Computed values

When decomposition of SiCl4* to SiCl3* + Cl* on Ru/Si-terminated RuSi(110) in the CsCl structure type, preloaded with 14.4 Si/nm² (slab cell with a surface area of 0.97 nm²) is calculated with harmonic transition-state theory on RPBE//rev-vdW-DF2 (remark: the surface itself rearranges; DFT didn't follow the whole path), the log10 of the backward rate constant in s⁻¹ (300 °C, per site at unit coverages) is -2.9.

We ran r²SCAN on Na on In's site in zinc-blende InP in F-43m (net spin 0 μB at charge 0 and 1 μB at charge -1) (remark: the spin is unsure; one vibration describes it poorly; one charge would lose its carrier to a band; from an extrapolated curve; such values missed their lab check) and found that its Huang Rhys factor (charge 0, from the geometry of charge -1) is 11 and its Huang Rhys factor (charge -1, from the geometry of charge 0) is 74.

When diffusion of the pair of substitutional W and a vacancy on Cu sites along the (211) twin boundary in θ-CuAl2 is calculated with GGA-PBEsol (remark: not checked against measurements; the defect's lowest form includes an antisite, and might come apart), the segregation energy from the same defect in bulk CuAl2 (negative if bound) is -1.18 eV.

When the gas-phase reaction RhF5I + HI → RhF4I2 + HF is calculated with PW6B95-D3(BJ)//ωB97X-D3(BJ) (remark: the same calculation in ωB97M-V missed its lab check on transition metals' reaction enthalpies; spin-contaminated; a ground state's spin is unsure; a species has a lower, rearranged form), the reaction enthalpy at 298 K is -162.9 kJ/mol.

When an ordered monolayer of the phosphonic acid C8H19O3P (R-PO(OH)2 → RPO3H* + H*, R = octyl, H* on a surface anion) on bare β-Ga2O3(010) (4.37 molecules per nm², 3 per cell) is calculated with BEEF-vdW on rev-vdW-DF2 geometries (remark: not checked against measurements; the uncoated surface has a lower, rebuilt form; protons moved, so the layer isn't quite the equation's product), the reaction energy per molecule (from the uncoated surface and the gas, negative if favourable) is -3.15 eV.

We ran DD-RSH-CAM on a Li-for-Al substitution in Al7BN8 in Cm (ordered alloy, Wyckoff position 4b, coordinated by 4 N at an average distance of 1.90 Å) (remark: a charge may not be stable) and found that its transition level above valence band (+2/+1) is 1.37 eV and its transition level below conduction band (+2/+1) is 4.53 eV.

We ran PBEsol ΔSCF on r2SCAN+rVV10 geometries on a surface O atom (bonded to H and 2 Al, and to Zr of the adsorbate; donating an H bond to O; 1.2 Å below the adsorbate-free surface's top heavy atom) beside intact adsorbed Zr(NEtMe)4 on amorphous Al2O3 with 7.2 OH groups/nm² (areal coverage of 0.45 per square nanometer) (remark: its lab check passed, but had no case like this; one small patch, and a learned potential made the glass; the surface is metastable, as it has a lower form; at best metastable, as a reacted form is lower; a bond of the surface opens) and found that its core-level O 1s binding energy (from the vacuum level of the adsorbate-free surface, calibrated to one measured line) is 537.17 eV and its core-level O 1s binding-energy shift (relative to the substrate's own line) is 1.13 eV.

We ran ωB97M-V//ωB97X-D3(BJ) on the gas-phase dissociative ionization e⁻ + Mg(NEtMe)2 → Mg(NEtMe)⁺ (rearranged) + NEtMe + 2 e⁻ (remark: not checked against measurements) and found that its thermochemical threshold energy at 0 K is 9.57 eV.